{"compound": "ordered Zr0.5Ti0.5Sn(100) surface", "space_group": "Pmn2_1", "system": "film thickness 4.2 Å", "method": "DFT-PBEsol", "work function [eV]": 4.38}
{"compound": "LaNi2Ge2(100) surface", "space_group": "I4/mmm", "system": "film thickness 6.2 Å", "method": "DFT-PBEsol", "work function [eV]": 3.87}
{"compound": "Sn2SiC(11-20) surface", "space_group": "R3m", "system": "film thickness 7.7 Å", "method": "DFT (LDA)", "work function [eV]": 4.54}
{"compound": "MoSi(001) surface", "space_group": "P2_13", "system": "film thickness 7.3 Å", "method": "DFT-r2SCAN", "work function [eV]": 4.19}
{"compound": "V2C(10-10) surface", "space_group": "P-3m1", "system": "film thickness 9.9 Å", "method": "DFT-PBEsol", "work function [eV]": 3.30}
{"compound": "ZrSiC2(11-20) surface", "space_group": "R3m", "system": "film thickness 4.9 Å", "method": "DFT-PBEsol", "work function [eV]": 3.65}
{"compound": "CsCl-type HfCo(110) surface", "system": "film thickness 8.8 Å", "method": "DFT-PBEsol", "remark": "not the ground state", "work function [eV]": 4.03}
{"compound": "Heusler Co2FeGe(110) surface", "system": "film thickness 8.0 Å", "method": "DFT (LDA)", "work function [eV]": 4.86}
{"compound": "ordered Ta0.5Nb0.5Te4(100) surface", "space_group": "P422", "system": "film thickness 19.9 Å", "method": "DFT-PBE", "work function [eV]": 4.71}
{"compound": "CrB-type SrSi(001) surface", "system": "film thickness 12.2 Å", "method": "DFT-PBE", "work function [eV]": 2.85}
{"compound": "HfSiC2", "system": "slab model of the (11-20) surface, thickness ≈ 10 Å, indices referred to the ordered cell, Ta substituted for the outermost Hf", "method": "vdW-DF-cx", "work function [eV]": 3.66}
{"compound": "NbMnP", "space_group": "Pnma", "system": "(010) surface, 5.4 Å film", "method": "DFT (LDA)", "work function [eV]": 4.23}
{"compound": "Cu", "space_group": "Fm-3m", "system": "(001) surface, 5.4 Å film", "method": "DFT (LDA)", "work function [eV]": 5.02, "expt.": "work function = 4.6 eV (single crystal, (001) face)"}
{"compound": "ScNbCo2Sb2", "space_group": "R3m", "system": "(11-20) surface, 6.3 Å film", "method": "DFT-PBE", "work function [eV]": 4.03}
{"compound": "Ta2Nb3CN4(110) surface", "space_group": "I4/mmm", "system": "film thickness 6.6 Å", "method": "DFT-r2SCAN", "work function [eV]": 3.03}
{"compound": "FeCo2", "system": "slab model of the (0001) surface, parent-cubic {111} orientation, with a thickness of about 12 Å", "method": "DFT-PBEsol", "work function [eV]": 5.16}
{"compound": "SnSTe", "space_group": "P3m1", "system": "freestanding sheet, 4-layer slab", "method": "PBE+D3(BJ)", "work function [eV]": 5.46}
{"compound": "ThCd2(11-20) surface", "space_group": "P6/mmm", "system": "film thickness 7.5 Å", "method": "DFT-r2SCAN", "work function [eV]": 4.00}
{"compound": "Zr5CN4(100) surface", "space_group": "C2/m", "system": "film thickness 4.7 Å", "method": "DFT-PBEsol", "work function [eV]": 3.95}
{"compound": "Ti2ZrCN2", "space_group": "I4mm", "system": "(110) surface, 4.4 Å film", "method": "DFT-PBEsol", "work function [eV]": 2.74}
{"compound": "InAl2", "space_group": "P-3m1", "system": "(10-10) surface, 8.0 Å film", "method": "PBE+D3(BJ)", "work function [eV]": 3.96}
{"compound": "rock-salt NbC(110) surface", "system": "film thickness 11.0 Å", "method": "WC", "work function [eV]": 3.94, "expt.": "NbC (Fm-3m): work function = 4.02 eV (298 K)"}
{"compound": "W6Mo(110) surface", "space_group": "C2/m", "system": "film thickness 8.7 Å", "method": "r2SCAN+SOC", "work function [eV]": 4.62}
{"compound": "Hf3AlN", "space_group": "Cmcm", "system": "(110) surface, 9.5 Å film", "method": "DFT-PBEsol", "work function [eV]": 3.51}